Simulation summary

crystal, symmetry, system, functional, remark, result
(010)-oriented NbPtGe surface, "P2₁/m, monoclinic", 3.9 Å thick film, HSE03, -, density of states N(E) averaged over approximately E_F ± 0.2 eV 0.539 states/eV per atom
(110)-oriented Y₃Cu₄Zn₂ surface, "C2/m, monoclinic", 15.5 Å thick film, PET-MAD-S 1.6 (machine-learned potential), -, surface energy σ 1.21 J/m2
HfTiMoPd, "P4mm, tetragonal", "neutral vacancy on the Mo sublattice (V_{Mo}), 32-atom host supercell", DFT-r2SCAN, -, density of states N(E) averaged over approximately E_F ± 0.4 eV 0.726 states/eV per atom
(110)-oriented L10 VRh surface, -, 3.8 Å thick film, BEEF-vdW, doubtful: it includes the strain energy of another functional's geometry, surface energy σ 2.50 J/m2